First-principles data

Calculations on OsSbAs [Pmn21] with r2SCAN yield an electron density-of-states effective mass of 1.4 m_e, an effective density of states in the conduction band at 300 K of 4.1e+19 cm^-3, an energy difference between the first and second conduction bands of 0.45 eV, a hole mass of 1.0 m_e, an effective hole mass for density of states calculations of 4.3 m_e and an effective density of states in the valence band at 300 K of 2.2e+20 cm^-3.